h-boron nitride (P6_3/mmc, #194), Be_{B} center, -1 charge state, lattice parameters fixed at experimental values by r2SCAN meta-GGA => average net Bader charge of 3 nitrogen atoms at a distance of 1.6 Å from the defect centre -2.25 e, average net Bader charge of 6 boron atoms at a distance of 2.5 Å from the defect centre 2.22 e, average net Bader charge of 3 nitrogen atoms at a distance of 2.9 Å from the defect centre -2.22 e, average net Bader charge of 2 nitrogen atoms at a distance of 3.3 Å from the defect centre -2.22 e, Bader effective charge of an individual B atom at a distance of 3.6 Å from the defect center 2.22 e
a-Si3N4 whose surface holds 4.3 F and 4.3 NH per nm², N atom (bonded to 2 C, and to Si of the surface) of intact adsorbed pyridine, surface coverage 0.86 nm⁻² by r²SCAN on r²SCAN+rVV10 geometries (remark: one small patch, and a learned potential made the glass; the surface is metastable, as it has a lower form; less sure, as electrons probably drifted into a level that the hole pulls down) => QTAIM charge of N in the presence of the core hole, including the hole's charge -1.25 e, gain in QTAIM electron population of the adsorbate due to the core hole (exaggerates the charge transfer) 0.17
hydroxylated monoclinic ZrO2(-111), with 4.5 bridging OH per nm², N atom (bonded to 2 H and C, and to Zr of the surface; donating an H bond to O) of intact adsorbed BuNH2, coverage 0.75 per nm² by r²SCAN on r²SCAN+rVV10 geometries (remark: a bond of the surface opens) => Bader atomic charge q(N) in the electronic ground state -1.27 e, QTAIM charge of N in the presence of the core hole, including the hole's charge -1.26 e, gain in QTAIM electron population of the adsorbate due to the core hole (exaggerates the charge transfer) 0.19
amorphous InGaZnO4 with 6.9 OH per nm², N atom (in C4H12N2Zr; bonded to 2 C and Zr) of the adsorbed product of the step O-H* + O-Zr(NMe2)3* → (O)2Zr(NMe2)2* + HNMe2 (earlier: Zr(NMe2)4 binds at O-H and loses NMe2 as HNMe2), coverage 0.86 per nm² by r²SCAN on r²SCAN+rVV10 geometries (remark: one small patch, and a learned potential made the glass; the surface is metastable, as it has a lower form; the product may have lower forms) => Bader atomic charge q(N) in the electronic ground state -1.31 e, QTAIM charge of N in the presence of the core hole, including the hole's charge -1.21 e, gain in QTAIM electron population of the adsorbate due to the core hole (exaggerates the charge transfer) 0.26